{"compound": "Ga2AlAs3", "space_group": "Imm2", "system": "-2% (001) biaxial strain", "method": "PBEsol+D3(BJ)", "remark": "doubtful", "electron effective mass m* [m_0]": 0.07}
{"compound": "GaS", "system": "two-dimensional crystal", "method": "r2SCAN+D3(BJ)", "electron effective mass m* [m_0]": 0.52}
{"compound": "Li2TaSbO6", "space_group": "R3", "system": "-1.2% (11-20) biaxial strain", "method": "DFT-PBEsol", "remark": "doubtful", "electron effective mass m* [m_0]": 0.73}
{"compound": "YTaO4", "space_group": "P2_1", "method": "DFT (LDA)", "electron effective mass m* [m_0]": 1.35}
{"compound": "Mg4TiSiO8", "space_group": "P3m1", "method": "DFT-PBEsol", "remark": "doubtful", "electron effective mass m* [m_0]": 7.53}
{"compound": "LiCuCl2", "space_group": "R-3m", "system": "pressure: 6 GPa", "method": "PW91", "electron effective mass m* [m_0]": 0.40}
{"compound": "Ge4SSe2Te", "space_group": "Pm", "system": "-1% biaxial strain in the (001) plane", "method": "DFT (LDA)", "electron effective mass m* [m_0]": 0.23}
{"compound": "ZrHfO4", "space_group": "P-4m2", "method": "DFT-r2SCAN", "electron effective mass m* [m_0]": 0.89}
{"compound": "Al5B2P7", "space_group": "Imm2", "system": "-1.5% (001) biaxial strain", "method": "mBJ", "electron effective mass m* [m_0]": 0.41}
{"compound": "Ba4P2FCl", "space_group": "C2/m", "method": "DFT-PBEsol", "remark": "doubtful", "electron effective mass m* [m_0]": 0.45}
{"compound": "Zr3Si3N8", "space_group": "R3", "method": "DFT-PBEsol", "electron effective mass m* [m_0]": 1.07}
{"compound": "CsCu2I3", "space_group": "Cmcm", "method": "DFT-r2SCAN", "electron effective mass m* [m_0]": 0.28}
{"compound": "CdZnSi2S6", "space_group": "R3", "system": "strained +3.38% in shear between [11-20] and [1-100]", "method": "GLLB-SC", "electron effective mass m* [m_0]": 0.65}
{"compound": "HfTi3O8", "space_group": "P2/m", "system": "-0.5% (100) biaxial strain", "method": "DFT (LDA)", "remark": "doubtful", "electron effective mass m* [m_0]": 0.92}
{"compound": "Si2GeO6", "space_group": "C222", "system": "+2% uniaxial strain along [100], other dimensions held", "method": "DFT-PBEsol", "electron effective mass m* [m_0]": 0.53}
{"compound": "Al3AsP2", "space_group": "P3m1", "method": "DFT (LDA)", "electron effective mass m* [m_0]": 0.32}
{"compound": "Ga2AlN3", "space_group": "P3m1", "system": "pressure: 3 GPa", "method": "GLLB-SC", "electron effective mass m* [m_0]": 0.26}
{"compound": "HfGeO4", "space_group": "P-4m2", "method": "SCAN", "electron effective mass m* [m_0]": 0.29}
{"compound": "Ga6As3PSb2", "space_group": "P1", "method": "DFT-PBEsol", "remark": "doubtful: the gap is so narrow that the bands may be inverted", "electron effective mass m* [m_0]": 0.02}
{"compound": "2H-WSe2", "space_group": "P6_3/mmc", "system": "+1% biaxial (0001) strain at constant perpendicular cell length", "method": "GLLB-SC", "electron effective mass m* [m_0]": 0.49}
{"compound": "WS2", "space_group": "P6_3/mmc", "system": "[1-100] axis strained uniaxially by +1.5%", "method": "DFT-PBE", "remark": "doubtful", "electron effective mass m* [m_0]": 0.54}
{"compound": "WMoSe4", "space_group": "P-6m2", "system": "+1.5% biaxial (0001) strain at constant perpendicular cell length", "method": "DFT-r2SCAN", "remark": "doubtful", "electron effective mass m* [m_0]": 0.55}
{"compound": "TiSiO4", "space_group": "Cmmm", "method": "DFT-r2SCAN", "electron effective mass m* [m_0]": 0.92}
{"compound": "LaYIn2O6", "space_group": "P3m1", "method": "DFT-PBEsol", "electron effective mass m* [m_0]": 0.32}
{"compound": "MgSn3O4", "space_group": "P4mm", "method": "PBE+D3(BJ)", "electron effective mass m* [m_0]": 0.43}
{"compound": "KLaZr2O6", "space_group": "I-42m", "method": "DFT-PBE", "electron effective mass m* [m_0]": 2.03}
{"compound": "KCuO", "space_group": "P4/mmm", "method": "DFT-PBE", "electron effective mass m* [m_0]": 0.54}
{"compound": "Ge3HfTi2O9", "space_group": "P4mm", "method": "DFT-r2SCAN", "electron effective mass m* [m_0]": 0.66}
{"compound": "MgZnO2", "space_group": "R3m", "method": "DFT-PBEsol", "electron effective mass m* [m_0]": 0.24}
{"compound": "In3GaP4", "space_group": "Amm2", "system": "-0.75% biaxial strain in the (001) plane", "method": "DFT-PBEsol", "electron effective mass m* [m_0]": 0.06}
{"compound": "NaInTe2", "space_group": "I4/mcm", "system": "pressure: 1 GPa", "method": "DFT-PBEsol", "electron effective mass m* [m_0]": 0.20}
{"compound": "GeSi5N8", "space_group": "I-4", "system": "+1% (110) biaxial strain", "method": "GFN1-xTB (tight binding)", "electron effective mass m* [m_0]": 1.00}